Simulation summary

PBEsol+U+SOC run on CoNiTe2O2 (P4mm, tetragonal) finished: net magnetization = 0.61 Bohr magnetons per atom
r²SCAN+SOC run on InB4NSb4 (R3m, rhombohedral) finished: computed band gap = 0.00 eV
WC run on Cd2MnS3 (P63mc), +3% biaxial strain in the (11-20) plane, other dimensions held (remark: not the ground state) finished: largest atomic spin magnetic moment = 4.590 Bohr magnetons
r²SCAN run on Ca3Mg2Cu2As4 (P-3m1) finished: lowest optical phonon frequency at Γ (imaginary shown as negative) = 62.19 1/cm
HISS run on CdHg2ZnTe2S2 (Amm2) finished: computed band gap = 0.95 eV
PET-MAD-S 1.6 (machine-learned potential) run on TiZr2N (Immm) finished: lowest optical phonon frequency at Γ (imaginary shown as negative) = 156.3 1/cm
PET-OMat-S (machine-learned potential) run on Ti2InZn (P4/mmm, tetragonal) finished: formation energy per atom = -0.18 eV atom⁻¹
HSE12s run on Sc2Ni2Si (Immm, orthorhombic) finished: computed band gap = 0.00 eV
HSE06 run on ZnIn2Te2Se2 (C2, monoclinic) finished: a-axis lattice constant = 8.393 Å, cell length b = 12.00 Å, lattice parameter c = 6.032 Å, mass per unit volume = 5.382 g/cc, ⟨d_NN⟩ = 2.589 Å, lattice angle β of the conventional cell = 134.0 deg
SCAN run on ScCu3Ga2O6 (P-3m1, trigonal) finished: computed lowest direct band-gap energy E_dir = 2.048 eV
AM05 run on WNb2CN2 (Amm2, orthorhombic) finished: volume = 10.6 Å³/atom
HSE06 run on PbGe2S2Se (Cmc21) finished: lowest optical phonon frequency at Γ (imaginary shown as negative) = 33.00 1/cm
r²SCAN+rVV10+SOC run on SrPb4Se5 (Immm, orthorhombic) finished: formation energy per atom = -0.93 eV atom⁻¹
HSE06 run on Cu3AuSn4Sb4 (P-43m, cubic) finished: computed band gap = 0.00 eV
GGA-PBEsol run on BaVNiAs2 (I-4m2), on the lattice of BaVNiP2 finished: DOS within ~0.2 eV of E_F = 0.539 states/eV per atom, spin polarization around the Fermi energy = 61.01 %, largest atomic spin magnetic moment = 0.962 Bohr magnetons
rev-vdW-DF2 run on Ba2Ag5LaSe5S (Cm, monoclinic) finished: computed band gap = 1.15 eV
HSE06 run on TlF (P4/nmm, tetragonal), at 2 GPa finished: computed band gap = 3.37 eV
LDA run on ordered In0.75Al0.25N (R-3m, rhombohedral) finished: volume = 11.3 Å³/atom
GGA-PBEsol run on AlGa3P2Sb2 (C2, monoclinic), -2% biaxial strain in the (100) plane (remark: doubtful) finished: static dielectric constant ε_0 = 14.8
r²SCAN run on Mg4CdZnSe6 (P2/m, monoclinic) finished: volume = 20.7 Å³/atom
GGA-PBEsol run on Li2O (Pnma, orthorhombic), +1.6% uniaxial strain along [100], other dimensions held finished: computed band gap = 5.55 eV; vs experiment: unstrained Li2O (Fm-3m): band gap = 8.0 eV (single crystal)
r²SCAN run on Ag2La3In (P4/mmm, tetragonal) finished: formation energy per atom = -0.39 eV atom⁻¹
HSE06 run on V3Ge2Sn (Imm2, orthorhombic) (remark: doubtful) finished: net magnetization = 0.70 Bohr magnetons per atom
r²SCAN+rVV10 run on Ca2As2O7 (P-1, triclinic) finished: volume = 12.8 Å³/atom
r²SCAN+D3(BJ) run on Au2Ga2S3Se (P3m1, trigonal), at 3 GPa finished: DOS within ~0.2 eV of E_F = 0.301 states/eV per atom
GGA-PBEsol run on ZrNbC (R3m) finished: elastic constant C13 = 107.2 GPa, elastic constant C33 = 275.6 GPa, elastic constant C44 = 19.01 GPa, ν_H = 0.384, polycrystalline longitudinal elastic wave velocity v_l = 5.653 km/s, polycrystalline shear wave velocity = 2.452 km/s
r²SCAN run on ordered Rb0.8K0.2H (R-3m, rhombohedral), on the lattice of Cs4KH5 finished: ⟨d_NN⟩ = 3.109 Å, mean Rb-site bond distance (CN = 6) = 3.135 Å
r²SCAN run on BaSrOsH6 (F-43m, cubic) finished: static dielectric constant ε_0 = 10.6
r²SCAN run on SrThF6 (R-3) (remark: doubtful) finished: harmonic mean of the directional hole effective masses = 1.944 m₀
GGA-PBEsol run on Hf2TiS2Se4 (P3m1, trigonal), -3% biaxial strain in the (0001) plane finished: DOS within ~0.2 eV of E_F = 0.183 states/eV per atom
vdW-DF2 run on Ni6InSb (P-6m2, hexagonal) (remark: without LO-TO splitting) finished: ω_max(Γ) = 217 1/cm
optB88-vdW run on HfNb2Mo (P4/mmm, tetragonal) finished: lowest optical phonon frequency at Γ (imaginary shown as negative) = 99.81 1/cm